DFT results

Task: estimate the HISS result for N on O's site in amorphous InGaZnO4 of low density (5.24 g/cm³) (at an O site originally bonded to Ga at 1.83 Å, Zn at 1.98 Å, In at 2.05 Å) (remark: a learned potential made the glass; not checked against measurements, and a related check on crystals missed; a single hole may be bound too weakly; one site in one model).
Answer: effective correlation energy U 1.48 eV